Calculated properties

| compound | space group | system | functional | remark | result |
|---|---|---|---|---|---|
| bare, unpassivated (10-10) GaN | - | reacted AlMe2(OiPr) (split into C4H10AlO (on Ga and N) and CH3 (on Ga)), surface coverage 1.01 nm⁻² | r2SCAN on r2SCAN+rVV10 geometries | other products may be lower | ΔE_vac (adsorbate-covered minus adsorbate-free surface) -0.57 eV |
| the aqueous cleavage of the Si-As bond of SiF3-AsH2 (a cluster model of arsenic-doped silicon) by OH⁻ | - | 3 further explicit waters, etchant at 1 mol/L, associative path | ωB97M-V/C-PCM//B3LYP-D4 | this method missed its lab check; the change with temperature is unreliable | log10 of the Eyring rate constant per bond (s⁻¹) at 80 °C and 1 M etchant 4.3 |
| ABC-type thermal ALD of Rh on Rh(211) with Rh(acac)(cod) (A), O3 (B) and H2 (C) | - | doses: 10 Pa for 2 s then 100 Pa for 10 s then 100 Pa for 10 s, with 5 s purges, acac: acetylacetonate, cod: 1,5-cyclooctadiene | a mean-field microkinetic model on r2SCAN+rVV10//rev-vdW-DF2 (worse than guessing on published processes) | this model missed its lab check; every site acts as a step edge in the model; the precursor already loosens a ligand as it lands; the model has no sink for the precursor's carbon, so any that stays limits growth; saturation is unsure, as dense layers rebuild the surface; the slab's lower magnetic state isn't used | ALD window start temperature (temperature scan 50 to 400 °C) 175 °C |
| bixbyite indium oxide | Ia-3, #206 | Al replacing In adjacent to Al replacing In (AlIn–AlIn), charge +1, spin 1/2, on the In site with 6 O at a mean 2.18 Å and the In site with 6 O at a mean 2.19 Å, about C1 symmetry, nucleus: O with 1 Al at 1.88 Å and 2 In at 2.32 to 2.34 Å, with the most spin | r2SCAN on HSE06 geometries | - | ¹⁷O quadrupole coupling constant -10.8 MHz; site spin magnetisation (Voronoi-cell integration) 0.650 electrons |
| HfSiO4 | I41/amd | La on Hf's site next to interstitial H, charge +1, spin 1/2, about C1 symmetry, nucleus: La with 8 O at 2.24 to 2.50 Å and 1 H at 2.64 Å, part of the defect, 4.79 Å from the atom with the most spin | hybrid DFT (HSE06) | the defect's images may have set the spin's place; the isotropic part lacks core polarization | lanthanum-139 principal hyperfine constant closest to zero 7.17 MHz; ¹³⁹La A-tensor principal component (intermediate in magnitude) 7.25 MHz; ¹³⁹La A-tensor principal component (largest in magnitude) 29.7 MHz |
| vitreous Y2Si2O7 | - | reaction Si-O + HF → Si-F + H-O of one molecule with one Si-O bond, site selected as typical, Si–O distance 1.67 Å, first shell of 4 O for the attacked Si and 2 Si for the leaving O, Si–O–Si = 123° | r2SCAN+rVV10 | a learned potential made the glass | ΔE_ZPE (free gas + empty glass → pre-reactive complex) 0.05 eV |
| transition state in the aqueous cleavage of the Hf-N bond of HfF3-NH2 (a cluster model of the oxidised surface of a nitride of Hf) by water | - | 3 further explicit waters, in pure water, hydrolysis; at this point: Hf-N breaks | B3LYP-D4/C-PCM | - | Hf–N(leaving group) distance 3.061 Å; imaginary frequency magnitude 151 cm^-1 |
| gallium arsenide (GaAs) | F-43m, #216 | N_As substitutional defect at a 90° Shockley partial with Ga core, Burgers vector 1/6⟨112⟩, line along ⟨110⟩, glide plane (111), core structure: glide set, with the double-period reconstruction, one defect per 16.0 Å of line | DFT (r2SCAN) | - | distance between N and its closest neighboring atom at the core, charge 0 2.02 Å; Loewdin partial charge of the nitrogen atom at the dislocation core, for overall defect charge 0 -0.73 e; lowest-energy site to core center distance (q = 0) 4.6 Å; excess Voronoi volume, in the undecorated dislocation core, of the lowest-energy site for defect charge 0 -2.4 % |
| layered hexagonal (held flat) AlN with Zn on 16.7% of the cation sites and Zr on 16.7% of the cation sites | - | clamped to the wurtzite phase's (0001) plane at -1% biaxial strain, one quasi-random Al32Zn8Zr8N48 cell | HSE06 on r2SCAN+rVV10 geometries | not checked against measurements | valence-band maximum (VBM) position vs. that of the WZ film, with energies lined up at the anions 0.49 eV; conduction band offset (this phase's CBM minus the wurtzite film's, aligned on the anions) -0.43 eV |
| IrF3 adsorbed on Ir(100) | - | - | r2SCAN+rVV10//rev-vdW-DF2 | the same calculation in rev-vdW-DF2 missed its lab check | adsorption energy E_ads (negative = bound) -4.79 eV; formation energy with Ir(s), HF(g) and H2(g) as reference states 0.69 eV |
| amorphous In-Zn-O with In:Zn = 2:1 | - | O atom (bonded to 4 In; 3.40 Å from the defect) at an O vacancy holding one H (charge -1; as H on metal; the missing O was bonded to 3 In; nearest metals In at 1.7 Å, In at 2.3 Å, In at 2.5 Å, In at 3.0 Å and In at 3.0 Å) | DFT (r2SCAN) | such values missed their lab check; a learned potential made the glass; the structure isn't a minimum in HSE06; it may ionize in a larger cell; metals trap two of the electrons, and in HSE06 such forms are almost never as stable as charge +1 | oxygen-17 quadrupolar coupling C_Q 2.50 MHz; EFG tensor asymmetry 0.16 |
| two CdI2-type PbCl2 monolayers stacked antiparallel in AbC AcB stacking | - | stacking sequence read from the bottom up, capital letters denote anions | DFT (LDA) | not checked against measurements | VBM relative to the vacuum level above -7.309 eV; E_CBM − E_vac (top side) -4.635 eV |